Computed values

We ran transition-state theory on optB88-vdW//r2SCAN+rVV10 (no better than guessing on published processes) on the initial uptake of RuO4 after the inhibitor N,N-dimethylaniline (100 Pa; a layer with a one-molecule gap in each cell wherever it stays) on TiN(100) (bare) versus OH-terminated a-SiO2 at 4.1 per nm² (partial pressure of the precursor: 10 Pa) (remark: r2SCAN+rVV10 missed its lab check on sticking probabilities; first steps on ideal surfaces, not a film's selectivity; one patch of a glass that a learned potential made; the limits are for a further step that takes 1 s or no time; the slab has a lower form; this approach missed its lab check on selectivity) and found that its lower bound of log10 of the TiN(100)-to-SiO2 uptake-rate ratio at 150 °C is 10.1, its lower bound of log10 of the TiN(100)-to-SiO2 uptake-rate ratio at 250 °C is 9.0, its lower bound of log10 of the TiN(100)-to-SiO2 uptake-rate ratio at 350 °C is 8.2, its upper limit of log10 of the uptake rate on TiN(100) over that on SiO2 at 150 °C is 22.2, its upper limit of log10 of the uptake rate on TiN(100) over that on SiO2 at 250 °C is 21.1 and its upper limit of log10 of the uptake rate on TiN(100) over that on SiO2 at 350 °C is 20.3.